Simulation summary

Task: estimate the r2SCAN+rVV10 result for NaBr (100) on a Mg3NF3 (100) substrate, fit 2.
Answer: work of separation 0.310 J/m², shortest distance across 2.49 Å and interface dipole 0.407 eV

Q: What does r2SCAN+rVV10 give for InSe (0001) [P63/mmc] on a BaF2 (111) substrate?
A: The work of separation is 0.223 J/m², the shortest distance across is 3.02 Å and the interface dipole is 0.208 eV.

Q: What does r2SCAN+rVV10 with HSE06 band edges give for 1L PdSe2/WSi2 (110) (remark: the sheet didn't stay whole; this method failed a lab check: a barrier's change between two contacts, against spectra)?
A: The electron barrier is 0.798 eV and the hole barrier is 1.45 eV.

Task: estimate the r2SCAN+rVV10 result for I4/m Zr5Te4(110) on P63mc AlN(10-10) (remark: this method failed a lab check: work of separation).
Answer: work of separation 1.01 J/m²

Q: What does r2SCAN+rVV10 give for Ac (110) on a SrF2 (110) substrate, fit 2?
A: The shortest distance across is 2.63 Å and the interface dipole is 2.02 eV.

Task: estimate the r2SCAN+rVV10 result for TiN (100) on a cubic ZnS (110) substrate (remark: this method failed a lab check: work of separation).
Answer: work of separation 0.616 J/m²

Task: estimate the r2SCAN+rVV10 result for Sr3GeO (100) on a LaOF (100) substrate.
Answer: work of separation 1.18 J/m², shortest distance across 2.37 Å and interface dipole 0.897 eV

Task: estimate the r2SCAN result for orthorhombic WTi3B4 in Pmmm.
Answer: volume 10.4 Å³ per atom

Q: What does r2SCAN give for rhombohedral W2TiB6 in R-3m?
A: The volume is 8.9 Å³ per atom.

Task: estimate the r2SCAN+rVV10 result for tetragonal AlGaZnRu3 in P4mm (partner: Cu(111)).
Answer: work of adhesion to Cu(111) by r2SCAN+rVV10 3.57 J/m², wetting ratio with Cu(111) by r2SCAN+rVV10 0.96 and energy of the interface with Cu(111) by r2SCAN+rVV10 0.59 J/m²

Task: estimate the r2SCAN+rVV10 result for BaSe (100) on a Ca2Ge (100) substrate.
Answer: work of separation 0.982 J/m², shortest distance across 2.79 Å and interface dipole -0.00365 eV

Task: estimate the r2SCAN+rVV10 result for In (101) on a rhombohedral CuAlO2 (01-12) substrate.
Answer: shortest distance across 2.57 Å and interface dipole 0.366 eV

Q: What does r2SCAN+rVV10 give for tetragonal InK4Br4Cl in I4/m?
A: The formation energy is -1.77 eV per atom.

Task: estimate the r2SCAN+rVV10 result for 1L Sb2Te3/Y (0001) (remark: the sheet didn't stay whole).
Answer: unrelaxed work of separation 3.64 J/m², spacing 2.41 Å, work function of the contact 3.31 eV and change of vacuum level on adding the sheet 1.29 eV

Task: estimate the r2SCAN+rVV10 result for Au (111) on a BiI3 (0001) substrate.
Answer: shortest distance across 3.13 Å and interface dipole 0.746 eV

Task: estimate the r2SCAN with HSE06 band edges result for the K/BP (001) contact (remark: this method failed a lab check: a barrier's change between two contacts on one III–V crystal; this method failed a lab check: a barrier's change between two nitrides or other such compounds on Si or Ge).
Answer: electron barrier 1.60 eV and hole barrier 0.345 eV